A neutral Te vacancy in a sheet of HfZrS2Te2 (36-atom cell, from the pure elements) was studied in SCAN+rVV10 (remark: doubtful: it includes the strain energy of another functional's geometry), where its formation energy equals 2.17 eV.

A neutral O vacancy (next to 1 Mo) in Sr$_{4}$MoAlO$_{8}$ (Cmmm, orthorhombic) (28-atom supercell, elemental reference states) was studied in HSE06 (remark: doubtful: it includes the strain energy of another functional's geometry), where its formation energy equals 5.33 eV.

Within PBEsol, a neutral Si vacancy (site 1 of 7) in Si$_{13}$C (Imm2, orthorhombic) (28-atom supercell, C-rich conditions) is found to have a formation energy of 2.45 eV.

A neutral N vacancy in niobium(III) nitride (P$\bar{6}$2m, hexagonal) (36-atom supercell, N-rich conditions) was studied in r2SCAN+SOC, where its formation energy equals 3.50 eV.

Within HSE06, a neutral Mo vacancy in double perovskite LiLa$_{2}$MoO$_{6}$ (40-atom supercell, elemental reference states) is found to have a formation energy of 7.79 eV.

Within SCAN+rVV10, a neutral As antisite on the Sb site (site 3 of 4) in InGa$_{4}$AsSb$_{4}$ (Cm, monoclinic) (30-atom supercell, elemental reference states) (remark: doubtful: it includes the strain energy of another functional's geometry) is found to have a formation energy of -0.24 eV.

A neutral As antisite on the Al site (next to 1 As and 3 P) in ordered AlP$_{0.5}$As$_{0.5}$ (C2, monoclinic) (36-atom supercell, elemental reference states) was studied in HSE06 (remark: doubtful: it includes the strain energy of another functional's geometry), where its formation energy equals 3.06 eV.

Within PBEsol, a neutral Pt-on-Y antisite (next to 5 Ga and 2 Pt) in Y4PtGa3 (Cm) (32-atom cell, from the pure elements) (remark: doubtful: it relaxed to a cell whose proportions differ from the given one's by over 8%) is found to have a formation energy of 0.78 eV.

A neutral Al antisite on the Sm site in SmZn$_{2}$Al$_{2}$ (I4/mmm, tetragonal) (25-atom supercell, elemental reference states) was studied in r2SCAN (remark: not the ground state), where its formation energy equals 3.65 eV.

A neutral Bi vacancy (8-fold site) in Ba5Bi2O2 (P4/mmm) (36-atom cell, from the pure elements) was studied in PBEsol, where its formation energy equals 2.96 eV.

Within r2SCAN, a neutral Ba interstitial in Ba5Ag3 (Fmmm) (32-atom cell, Ba-rich) is found to have a formation energy of 1.50 eV.

Within HSE06, a neutral Pd vacancy in Zr2PdSi2 (Immm) (35-atom cell, from the pure elements) (remark: doubtful: it includes the strain energy of another functional's geometry) is found to have a formation energy of 2.98 eV.

A neutral Sc vacancy (site 2 of 2) in Sc$_{4}$Hf$_{3}$ZrN$_{8}$ (R$\bar{3}$m, rhombohedral) (32-atom supercell, elemental reference states) was studied in r2SCAN, where its formation energy equals 3.78 eV.

Within PBEsol, a neutral Ti vacancy in Ti$_{2}$RhPtGa$_{2}$ (P$\bar{6}$m2, hexagonal) (36-atom supercell, elemental reference states) is found to have a formation energy of 2.36 eV.

A neutral Sb vacancy in Zr$_{5}$Sb$_{3}$Se (P6$_{3}$/mcm, hexagonal) (36-atom supercell, elemental reference states) was studied in OFR2 (remark: doubtful: it includes the strain energy of another functional's geometry), where its formation energy equals 3.17 eV.

Within r2SCAN+D3(BJ)-ATM, a neutral Li vacancy in LiVF$_{6}$ (C2/m, monoclinic) (32-atom supercell, elemental reference states) is found to have a formation energy of 8.25 eV.